When RuAl3 (C2/c) is calculated with DFT-PBEsol, the V/N is 15 A^3/atom.